Calculated properties

C54 TiSi2 with Ni substituted on Ti sites at the (011) twin boundary, Γ = 1/1.13 atoms/nm², orthorhombic axes labelled so that a < b < c / GGA-PBEsol (remark: not checked against measurements) / segregation energy from a substitutional site in bulk TiSi2 (negative if bound) (most stable site): -0.03 eV